DFT results

| compound | symmetry | case | functional | remark | result |
|---|---|---|---|---|---|
| MoSi2 | - | step along [1-11] on the (110) surface, C11b structure, unreconstructed, one layer high, from the vicinal (4 3 -1) surface with terraces 13.7 Å wide, second lowest-energy edge termination in PBEsol at midway chemical potentials, whose least coordinated atom is Si with 5 neighbours, with 1 more Si atom per period than the crystal and its terraces would have | LDA on rescaled PBEsol geometries | the same calculation in r2SCAN+rVV10 missed its lab check | E_step per period (μ halfway between the pure-element limits) 769 meV; formation energy per unit length of step edge (chemical potentials centered between the pure-element bounds) 170.9 meV/Å; step energy per repeat unit under Mo-rich conditions (Δμ_Mo = 0 relative to elemental Mo) 1205 meV; step energy per repeat unit under Si-rich conditions (Δμ_Si = 0 relative to elemental Si) 333 meV |
| RuAl | Pm-3m | [010]-oriented step edge on the aluminum-terminated (100) face, unreconstructed, one layer high, from the vicinal (401) surface with terraces 11.9 Å wide, second lowest-energy edge termination in PBEsol at midway chemical potentials, whose least coordinated atom is Al with 8 neighbours, with 0.5 fewer Al atoms per period than the crystal and its terraces would have | RPBE on rescaled PBEsol geometries | the same calculation in r2SCAN+rVV10 missed its lab check | E_step per period (μ halfway between the pure-element limits) 955 meV; formation energy per unit length of step edge (chemical potentials centered between the pure-element bounds) 316.3 meV/Å; step energy per repeat unit under Ru-rich conditions (Δμ_Ru = 0 relative to elemental Ru) 641 meV; step energy per repeat unit under Al-rich conditions (Δμ_Al = 0 relative to elemental Al) 1270 meV |
| NiAl | Pm-3m | step along [010] on the Al-ended (100) surface, unreconstructed, one layer high, from the vicinal (201) surface with terraces 5.7 Å wide, lowest-energy edge termination in PBEsol at midway chemical potentials, whose least coordinated atom is Al with 8 neighbours, with 0.5 fewer Al atoms per period than the crystal and its terraces would have | PBEsol | the same calculation in r2SCAN+rVV10 missed its lab check; not converged with the slab's thickness or the k-mesh | E_step per period (μ halfway between the pure-element limits) 75 meV; formation energy per unit length of step edge (chemical potentials centered between the pure-element bounds) 26.2 meV/Å; step energy per repeat unit under Ni-rich conditions (Δμ_Ni = 0 relative to elemental Ni) -265 meV; step energy per repeat unit under Al-rich conditions (Δμ_Al = 0 relative to elemental Al) 415 meV |
| Mo | Im-3m | step edge parallel to [1-10] between (110) terraces, unreconstructed, monatomic step, from vicinal (3 3 -2), terrace width 4.7 Å | r2SCAN+rVV10 on rescaled PBEsol geometries | this method missed its lab check | formation energy per step-edge period 798 meV; ledge energy per unit length 179.2 meV/Å |
| Ru | P63/mmc | close-packed step edges (alternating A/B) on the (0001) face, unreconstructed monatomic steps, vicinal (01-14) surface, terrace width 4.7 Å, averaged over the two alternating steps | LDA on rescaled PBEsol geometries | the same calculation in r2SCAN+rVV10 missed its lab check | formation energy per step-edge period 664 meV; ledge energy per unit length 248.2 meV/Å |